Within transition-state theory on optB88-vdW//r2SCAN+rVV10 (no better than guessing on published processes), the initial uptake of RuO4 after the inhibitor ethanethiol (100 Pa; a layer with a one-molecule gap in each cell wherever it stays) on clean TiN(100) vs. a-SiO$_{2}$ with 4.1 OH/nm² (precursor at 10 Pa) (remark: r2SCAN+rVV10 missed its lab check on sticking probabilities; first steps on ideal surfaces, not a film's selectivity; one patch of a glass that a learned potential made; the limits are for a further step that takes 1 s or no time; the slab has a lower form; this approach missed its lab check on selectivity; uptake on TiN(100) is rough) is found to have a lower limit of log10 of the uptake rate on TiN(100) over that on SiO2 (150 °C) of 10.1, a lower limit of log10 of the uptake rate on TiN(100) over that on SiO2 (250 °C) of 9.0, a lower limit of log10 of the uptake rate on TiN(100) over that on SiO2 (350 °C) of 8.2, a upper limit of log10 of the uptake rate on TiN(100) over that on SiO2 (150 °C) of 22.2, a upper limit of log10 of the uptake rate on TiN(100) over that on SiO2 (250 °C) of 21.1 and a upper limit of log10 of the uptake rate on TiN(100) over that on SiO2 (350 °C) of 20.3.